DFT results

compound, space group, case, expt., theory, remark, specific surface energy [J/m²]
LaZn2GaGe(010) surface, "Imm2, no. 44", 4.3 Å film, -, HSE06, doubtful: it includes the strain energy of another functional's geometry, 1.00
In2Sn5, Immm, "(100) surface, 5.0 Å film", -, HSE06, doubtful: it includes the strain energy of another functional's geometry, 0.35
CaMgSb(100) surface, "I4/mmm, no. 139", 4.4 Å film, -, PBEsol, -, 0.78
SrMgSn(100) surface, "Pnma, no. 62", 16.2 Å film, -, r2SCAN, -, 1.03
Au2Cu3(0001) surface, "R-3m, no. 166", 10.7 Å film, Cu0.6Au0.4 (alloy): mean surface energy 0.93 J/m² (1123 K), EAM (force field), -, 1.35
FrLiMgTe2, I-4m2, "(100) surface, 11.5 Å film", -, PET-MAD-S 1.6 (machine-learned potential), -, 0.41
Cd3SSeTe(10-10) surface, "P63mc, no. 186", 3.8 Å film, -, HSE06, -, 0.20
La6NiSn2(111) surface, "Fm-3m, no. 225", 5.9 Å film, -, r2SCAN+rVV10, -, 0.79
BaPtNiAl5(100) surface, "Imm2, no. 44", 4.1 Å film, -, WC, doubtful: it includes the strain energy of another functional's geometry, 1.37
MoPt4(100) surface, "I4/m, no. 87", 9.3 Å film, -, MEAM (force field), -, 2.64
SrRhNiGa2(100) surface, "I-4m2, no. 119", 4.1 Å film, -, r2SCAN, -, 1.21
UAs, Fm-3m, "(001) surface, 8.5 Å film", -, rVV10, doubtful: it includes the strain energy of another functional's geometry, 1.07
Sc4Te4Se, C2/m, "(110) surface, 15.1 Å film", -, PBEsol, -, 1.04
Ta8Ru, I4/mmm, "(110) surface, 20.7 Å film", -, r2SCAN+SOC, doubtful: it includes the strain energy of another functional's geometry, 2.76
BaCaHgBi2, Cmc21, "(010) surface, 9.3 Å film", -, PBEsol, -, 0.49
Zr2N(001) surface, "I41/amd, no. 141", 9.5 Å film, -, r2SCAN, -, 1.82
ordered RuGe0.2Si0.8(110) surface, "P4/mmm, no. 123", 4.1 Å film, -, N12, doubtful: it includes the strain energy of another functional's geometry, 2.05
Y5NiAu4(110) surface, "P4/mmm, no. 123", 5.0 Å film, -, PBEsol, -, 1.07
Hf3TiAs4, P3m1, "(11-20) surface, 7.4 Å film", -, r2SCAN, -, 1.49
Cd3Zn2Se2Te3(100) surface, "Imm2, no. 44", 6.5 Å film, -, r2SCAN, -, 0.31
CrPd3Au(001) surface, "C2/c, no. 15", 9.0 Å film, -, HSE06, not the ground state; doubtful: it includes the strain energy of another functional's geometry, 1.12
Li4UO5(110) surface, "I4/m, no. 87", 18.9 Å film, -, PBEsol+SOC, -, 0.54
RbLiBr2, Immm, "(001) surface, 7.7 Å film", -, PBEsol+D3(BJ), doubtful: it includes the strain energy of another functional's geometry, 0.34
Mg2Zn2S3Te(010) surface, "Cm, no. 8", 10.0 Å film, -, r2SCAN-L, doubtful: it includes the strain energy of another functional's geometry, 0.39